Computed values

Crystal  Space group  Theory  Result
tetragonal CaMg3Rh4  P4/mmm  DFT (r2SCAN)  electrons per atom (filled shells, Rh 4d) 8.9; band centre from the Fermi level (filled shells, Rh 4d) -1.68 eV
Ag3Al  Imm2  DFT (r2SCAN)  electrons per atom (filled shells, Ag 4d) 9.8; band centre from the Fermi level (filled shells, Ag 4d) -5.25 eV; electrons per atom (filled shells, Al 3p) 2.7; band centre from the Fermi level (filled shells, Al 3p) -3.58 eV
tetragonal La2TiZnAs2O2  P-4m2  DFT (r2SCAN)  electrons per atom (filled shells, O 2p) 4.7; band centre from the Fermi level (filled shells, O 2p) -4.72 eV
tetragonal ZrNi9Sn2  P4/mmm  DFT (r2SCAN)  electrons per atom (filled shells, Sn 5p) 3.0; band centre from the Fermi level (filled shells, Sn 5p) -4.58 eV
Sr2AuZn4Ga3  P-4m2  DFT (r2SCAN)  electrons per atom (filled shells, Ga 4p) 3.3; band centre from the Fermi level (filled shells, Ga 4p) -2.31 eV
monoclinic Ba2Rh2Sn2N  C2/m  DFT (r2SCAN)  electrons per atom (filled shells, Sn 5p) 2.9; band centre from the Fermi level (filled shells, Sn 5p) -2.41 eV; electrons per atom (filled shells, N 2p) 4.1; band centre from the Fermi level (filled shells, N 2p) -4.59 eV
rhombohedral YCo  R-3m  r2SCAN+rVV10  electrons per atom (filled shells, Y 4d) 2.0; band centre from the Fermi level (filled shells, Y 4d) -1.82 eV; electrons per atom (filled shells, Co 3d) 7.8; band centre from the Fermi level (filled shells, Co 3d) -2.60 eV
tetragonal Pd6CuSn2  P42/mnm  DFT (r2SCAN)  electrons per atom (filled shells, Pd 4d) 9.4; band centre from the Fermi level (filled shells, Pd 4d) -3.00 eV; electrons per atom (filled shells, Cu 3d) 9.8; band centre from the Fermi level (filled shells, Cu 3d) -2.39 eV; electrons per atom (filled shells, Sn 5s) 1.3; band centre from the Fermi level (filled shells, Sn 5s) -8.37 eV
monoclinic C19H13Br2N3O2  C2/c  r2SCAN+rVV10  electrons per atom (filled shells, C 2p) 2.7; band centre from the valence band top (filled shells, C 2p) -5.18 eV; electrons per atom (filled shells, H 1s) 0.7; band centre from the valence band top (filled shells, H 1s) -6.33 eV; electrons per atom (filled shells, O 2p) 4.7; band centre from the valence band top (filled shells, O 2p) -3.34 eV
orthorhombic Mg3InGa7  Cmcm  DFT (r2SCAN)  electrons per atom (filled shells, In 5s) 1.2; band centre from the Fermi level (filled shells, In 5s) -5.53 eV; electrons per atom (filled shells, In 5p) 2.3; band centre from the Fermi level (filled shells, In 5p) -3.07 eV; electrons per atom (filled shells, Ga 4s) 1.2; band centre from the Fermi level (filled shells, Ga 4s) -6.16 eV
cubic RhSbTe  P213  DFT (r2SCAN)  electrons per atom (filled shells, Te 5s) 1.8; band centre from the valence band top (filled shells, Te 5s) -11.72 eV; electrons per atom (filled shells, Te 5p) 4.1; band centre from the valence band top (filled shells, Te 5p) -3.49 eV
cubic AgPu2S4  Fd-3m  r2SCAN+rVV10  electrons per atom (filled shells, Ag 4d) 9.8; band centre from the Fermi level (filled shells, Ag 4d) -3.39 eV; electrons per atom (filled shells, Pu 6d) 2.2; electrons per atom (filled shells, Pu 5f) 5.1; band centre from the Fermi level (filled shells, Pu 5f) -1.40 eV; electrons per atom (filled shells, S 3p) 4.5